Compound, Space group, Case, Method, Result
GaAl7N8, Cm, -, PBEsol, lattice parameter a 11.39 Å; unit-cell parameter b 3.122 Å; unit cell dimension c 10.81 Å; crystal density 3.638 g/cm3; average nearest-neighbor distance 1.894 Å; lattice angle β of the conventional cell 118.3 deg
SnPtS4, -, sheet, PBEsol, lattice parameter a 3.592 Å; unit-cell parameter b 6.205 Å; average nearest-neighbor distance 2.413 Å; thickness excluding van der Waals radii 2.799 Å
monoclinic TiSiP2I2, "Pm, monoclinic", at a pressure of 2 GPa, r²SCAN+D3(BJ), lattice parameter a 6.122 Å; unit-cell parameter b 3.523 Å; unit cell dimension c 6.685 Å; crystal density 4.512 g/cm3; average nearest-neighbor distance 2.451 Å; distance from titanium to the closest atom in its first coordination shell 2.439 Å
monoclinic Ba2LaTaO6, "C2/m, monoclinic", +2% (001) biaxial strain, PBEsol, lattice parameter a 10.70 Å; unit-cell parameter b 6.184 Å; unit cell dimension c 6.114 Å; crystal density 7.033 g/cm3; average nearest-neighbor distance 2.177 Å; distance from tantalum to the closest atom in its first coordination shell 2.006 Å